{"compound": "Mo diffusion in bulk Rh", "method": "GGA-PBEsol", "remark": "the same calculation in r2SCAN missed its lab check", "relative energy of substitutional Mo, referenced to the most stable Mo state there [eV]": 0.00, "energy of substitutional Mo paired with an Rh-site vacancy, relative to the lowest-energy Mo state there [eV]": 1.97}